lanthanum yttrium indium sulfide La2YIn3S6 in C2/m, +2.25% biaxial strain in the (010) plane; LDA; calculated electronic band gap 1.4 eV